Calculated properties

Q: What does BEEF-vdW on rev-vdW-DF2 geometries give for an ordered monolayer of the carboxylic acid C7H5F9O2 (R-COOH → RCOO* + H*, R = 1H,1H,2H,2H-perfluorohexyl, H* on a surface anion) on uncoated GaN(101̄0) substrate (coverage 2.03 molecules nm⁻², 1 per surface cell) (remark: this kind of calculation missed its lab check; such changes were mostly too negative)?
A: The work function shift ΔΦ on coating (vacuum-level step, excluding band bending) is -0.02 eV.